Compound & Symmetry & Case & Functional & Remark & Result \\
\hline
Zr2PdN & No. 166 & using the Ti2PdN cell parameters & HSE12+SOC & - & near-Fermi-level density of states (DOS, window half-width ≈ 0.2 eV) 0.363 states/eV per atom; average v_F 4.860 10⁵ m/s \\
LaCuO3 & R-3c & -1.5% biaxial strain in the (10-10) plane, other dimensions held & PET-OMAD-S (machine-learned potential) & without LO-TO splitting & highest phonon wavenumber at q = 0 (without LO–TO splitting) 577 1/cm \\
TiNb3C3 & No. 160 & - & MACE-MPA-0 (machine-learned potential) & doubtful: the cell is unstable against strain in DFT & VRH shear modulus G 48.87 GPa; Young's modulus E in the Hill approximation 135.8 GPa; elastic stiffness constant C11 432.2 GPa; elastic stiffness constant C12 159.3 GPa; elastic stiffness constant C13 109.5 GPa; elastic stiffness constant C33 276.0 GPa \\
Ba3GeSn2O9 & No. 164 & - & HSE03 & - & lowest zone-center optical phonon frequency (negative if imaginary) 107.4 1/cm \\
ZnGa2SiAs4 & No. 121 & +2% biaxial strain parallel to (100) & r2SCAN meta-GGA & - & E_strained − E_unstrained 6.704 meV per atom; mean in-plane normal stress in the tension-positive convention 2.368 GPa \\
Li2InGaTe4 & I-4 & at 8 GPa & r2SCAN meta-GGA & - & computed bandgap energy 2.0 eV \\
Y6C3Se2S & No. 12 & - & r2SCAN meta-GGA & - & heat of formation -1.5 eV atom⁻¹ \\
CaZn3O4 & No. 215 & - & r2SCAN meta-GGA & - & computed minimum direct energy gap 1.931 eV \\